Simulation summary

With HSE06-D3(BJ)//r2SCAN+rVV10, we obtain for the reaction Si-H* + SiH3Me → Si-SiH2Me* + H2 (SiH3Me = methylsilane) on Si(100)-(2×1), with one H on each dimer atom (1.18 nm² cell) (remark: r2SCAN+rVV10 missed its lab check on barriers) an activation energy from the adsorbed state of 2.27 eV and an apparent barrier (transition state vs. separated reactants) of 1.91 eV.
With optB88-vdW//r2SCAN+rVV10, we obtain for the reaction O-[C4H12NSi]* + Hf(OiPr)4 → O-Hf(OiPr)3* + [C4H12NSi]OiPr (Hf(OiPr)4 = tetraisopropoxohafnium) at a full inhibitor layer of bis(dimethylamino)dimethylsilane (bound by SiMe2(NMe2)2 + H* → SiC4H12N* + C2H7N; 2.1 per nm²), less one molecule per cell, on amorphous SiO2 with 4.1 OH per nm² (1.45 nm² cell) (remark: not checked against measurements; an unconfirmed saddle; crowded by its periodic images; one patch of a glass that a learned potential made; the reference layer relaxed to a lower form; the slab has a lower form) an activation energy from the adsorbed state of 1.72 eV.
With ωB97M-V//r2SCAN+rVV10, we obtain for the reaction PH3(g) → PH2* + H* (dissociative adsorption) at the two atoms of one dimer (bare Ge and bare Ge) on otherwise H-covered Si(001) with a (2×1) reconstruction (surface supercell of 2.36 nm²) (remark: r2SCAN+rVV10 missed its lab check on barriers) an activation barrier relative to the adsorbed state of 1.05 eV, an apparent activation energy (TS relative to the separated reactants) of 0.07 eV and a backward reaction barrier of 2.00 eV.
Calculations on the reaction imidazole → N2C3H3* + H* (by N-H scission) on pristine Mo(110) (supercell area of 1.12 nm²) with optB88-vdW//r2SCAN+rVV10 (remark: r2SCAN+rVV10 missed its lab check on barriers) yield an activation energy from the adsorbed state of 0.95 eV and an apparent barrier (transition state vs. separated reactants) of -1.21 eV.